Simulation summary

formula	system	functional	remark	h above the central plane of the sheet [Å]
single Sr atom on freestanding 1T-HfS2 monolayer with one S vacancy in the top S layer	relaxed adsorption geometry, approach from above	r2SCAN+rVV10	this method missed its lab check	2.84
one Cs atom on free-standing monolayer 1H-MoSe2 with a vacancy of one Mo and three of its Se neighbours (cut from the upper face)	where it lands from below	r2SCAN+rVV10	this method missed its lab check	-3.37